GaN (P63mc) with Bi on 2.78% of the N sites (1.2×10²¹ cm⁻³), periodic array of neutral dopants, at the undoped r2SCAN lattice, no spin-orbit coupling by TASK on r2SCAN geometries (remark: not checked against measurements) -> computed band centre of the Bi p gap band above the VBM 1.13 eV, computed bottom of the Bi p level in the gap, above the valence band edge 0.71 eV, computed top of the Bi p level in the gap, above the valence band edge 1.64 eV, occupancy of the Bi p level in the band gap 100 %, Bi localization of the in-gap Bi-p level 35 %